## monoclinic LiGaCrO4 in C2/c, No. 15
HSE06 results
sizes of the largest moments within atomic spheres (Cr): 1.73 μB

## orthorhombic nickel(II) niobate (NiNb2O6) in Pbcn, No. 60
HSE06 results
sizes of the largest moments within atomic spheres (Ni): 1.72 μB

## monoclinic Tl2CaIrO6 in P2_1/c, No. 14
HSE06 results
sizes of the largest moments within atomic spheres (Ir): 0.53 μB

## orthorhombic Li11Co2O8 in Pmm2, No. 25
HSE06 results
sizes of the largest moments within atomic spheres (Co): 2.87 μB
sizes of the largest moments within atomic spheres (O): 0.22 μB

## FrCoTiOF5 in Imma
HSE06 results
sizes of the largest moments within atomic spheres (Co): 2.64 μB

## triclinic C18H4CuF10N2O4 in P-1, No. 2
HSE06 results
sizes of the largest moments within atomic spheres (Cu): 0.73 μB

## MgNi2(SeO3)2Cl2 in C2/m
HSE06 results
sizes of the largest moments within atomic spheres (Ni): 1.72 μB

## Na2PbUF8 in Pmmm
HSE06 results
sizes of the largest moments within atomic spheres (U): 1.69 μB

## tephroite (dimanganese silicate)
HSE06 results
sizes of the largest moments within atomic spheres (Mn): 4.27 μB
measured: ordered moment = 4.33 μB (tephroite, single crystal, for Mn, 20 K, M2 site, antiferromagnetic component, in applied magnetic field, polarized neutron diffraction)

## elpasolite Cs2NaUCl6
HSE06 results
sizes of the largest moments within atomic spheres (U): 2.71 μB

## monoclinic SrGd2Co2O7 in P2_1, No. 4
HSE06 results
remark: In HSE06's run a moment on Co fell from 1.56 to 0.14 μB. In many like cases that we examined, a state that kept its moment lay lower in HSE06, so this gap may be a higher state's, and far off
sizes of the largest moments within atomic spheres (Gd): 6.86 μB
sizes of the largest moments within atomic spheres (Co): 3.05 μB
sizes of the largest moments within atomic spheres (O): 0.12 μB

## monoclinic LiCuCrF6 in C2/c, No. 15
HSE06 results
sizes of the largest moments within atomic spheres (Cr): 2.39 μB
sizes of the largest moments within atomic spheres (Cu): 0.84 μB

## Ca2MgCr2O8·2H2O in P-1
HSE06 results
sizes of the largest moments within atomic spheres (Cr): 0.77 μB

## MnVO3 in Cmcm
HSE06 results
sizes of the largest moments within atomic spheres (Mn): 4.03 μB
sizes of the largest moments within atomic spheres (V): 0.80 μB

## K6AgSn2 in R-3m
HSE06 results
sizes of the largest moments within atomic spheres (Sn): 0.12 μB

## monoclinic Bi2CoO5 in C2/c, No. 15
HSE06 results
sizes of the largest moments within atomic spheres (Co): 2.85 μB
sizes of the largest moments within atomic spheres (O): 0.15 μB